{"formula": "Zr3N2", "sg": "R-3c", "case": "neutral Zr interstitial, 30-atom cell", "xc": "GGA-PBEsol", "DOS near EF (about ±0.4 eV) [states/eV per atom]": 0.483}